First-principles data

## Sr2AsI in No. 166
LDA results
electron effective mass m*: 0.42 m0

## tetragonal AGS, (100) in-plane biaxial strain of +2.4%
PBEsol results
electron effective mass m*: 0.13 m0

## MgTa2O6 (magnesium ditantalate) in No. 136, uniaxial strain ∥ [110]: +3%
r2SCAN results
electron effective mass m*: 1.75 m0

## PbHg3S2Se2 in Pmm2, Amm2 order
mTASK results
electron effective mass m*: 0.55 m0